Simulation summary

Compound & System & Functional & Remark & Result \\
\hline
elementary step W(CH$_3$)$_6$* → W(CH$_3$)$_5$* + CH$_3$* on the Si-terminated tetragonal WSi$_2$(112) slab bearing 6.4 Cl per nm² & 1.24 nm² of surface per periodic cell & harmonic transition-state theory on RPBE//rev-vdW-DF2 & the surface itself rearranges; an adsorbed state may be short-lived; only a state on top of the layer, and a chemisorbed one may have been missed; the layer has a lower arrangement that the search missed; the layer rearranges into a higher form than its reference, and a lower one may exist; may include a further rebuilding of the surface; no saddle, as the path falls straight to the products; may be too fast, as any rise to the separated fragments isn't counted; further bonds break past the saddle; the reactant is unbound in this method, so this means little & log10 k$_f$(200 °C) in s⁻¹ 1.5; log10 k$_f$(300 °C) in s⁻¹ 3.2; log10 k$_f$(400 °C) in s⁻¹ 4.4 \\
reaction Al(C2H5)2(EtCp)* → Al(C2H5)(EtCp)* + C2H5* on Al-terminated RuAl(100) & - & harmonic transition-state theory on optB88-vdW//rev-vdW-DF2 & the same calculation in rev-vdW-DF2 missed its lab check on barriers; an adsorbate's ring lies on the surface, and has nearly left its metal & log10 k$_f$(200 °C) in s⁻¹ 6.1; log10 k$_f$(300 °C) in s⁻¹ 7.4; log10 k$_f$(400 °C) in s⁻¹ 8.4 \\
surface reaction cyclo[CCCH$_2$CHCCHCH$_2$CH](ads) → cyclo[CCCHCH$_2$CHCCHCH](ads) + H(ads) on Pt(111) & - & harmonic transition-state theory on rev-vdW-DF2 & this method missed its lab check on barriers & log10 k$_f$(200 °C) in s⁻¹ 3.8; log10 k$_f$(300 °C) in s⁻¹ 5.5; log10 k$_f$(400 °C) in s⁻¹ 6.7; log10 of the reverse rate coefficient in s⁻¹ per surface site at 300 °C, for unit coverages of the reacting species 4.7 \\
the reaction Ir(EtCp)(chd)* → Ir(chd)* + (EtCp)* on Ir(111) precovered with 7.4 O per nm² & 1.61 nm² cell, chd: 1,3-cyclohexadiene & harmonic transition-state theory on optB88-vdW//rev-vdW-DF2 & the same calculation in rev-vdW-DF2 missed its lab check on clean surfaces' barriers; includes a transfer of charge that depends on the cell, and is probably overstated; an adsorbed state may be short-lived; only an estimate, as no saddle converged; may be too fast, as any rise to the separated fragments isn't counted & log10 k$_f$(200 °C) in s⁻¹ 3.8; log10 k$_f$(300 °C) in s⁻¹ 5.1; log10 k$_f$(400 °C) in s⁻¹ 6.0 \\